First-principles data

monoclinic Hg4 S1 Se2 Te1 [Cm, no. 8] / r2SCAN meta-GGA / mean distance between the mercury site and the 4 closest atoms 2.698 angstrom
Hg4SSe3 [Cm] / DFT (PBEsol) / mean distance between the mercury site and the 4 closest atoms 2.635 angstrom
monoclinic Hg5 Se2 Te3 [Cm, no. 8] / DFT (PBE) / mean distance between the mercury site and the 4 closest atoms 2.817 angstrom